Simulation summary

r2SCAN predicts that Ni4InSb (F-43m) (remark: doubtful: the average over energy may be far from the value at the Fermi level itself, and can even change the other way) has a density of electronic states g(E) within roughly 0.4 eV on either side of the Fermi level of 0.740 states/eV per atom.

PBEsol predicts that BaGe2 (P-3m1) has a density of electronic states g(E) within roughly 0.4 eV on either side of the Fermi level of 0.218 states/eV per atom.